Simulation summary

## GaCu2Mn (Fm-3m)
DFT-PBEsol results
a-axis length: 5.843 Å

## VMgO3 (Cmcm), Ga-for-Mg substitution (Ga_Mg), 1 in 6
DFT-r2SCAN results
a-axis length: 5.247 Å
cell parameter along the b axis: 10.08 Å
c lattice constant: 5.245 Å
avg. dopant–NN distance (5 neighbors): 1.936 Å
relative change in volume per atom: 0.014 %

## Cu4La3P4O2 (I4/mmm)
DFT-r2SCAN results
a-axis length: 4.040 Å
c lattice constant: 26.93 Å
mass density: 6.249 g/cc
mean distance to the closest neighbouring atom: 2.390 Å
min. internuclear distance: 2.257 Å
measured: a = 4.033, c = 26.765 Å (X-ray diffraction)

## Rb2NaMgF6 (Fm-3m), Sc substituting for Mg, 1 in 4
DFT-r2SCAN results
a-axis length: 8.472 Å
avg. dopant–NN distance (6 neighbors): 2.016 Å
relative change in volume per atom: 1.335 %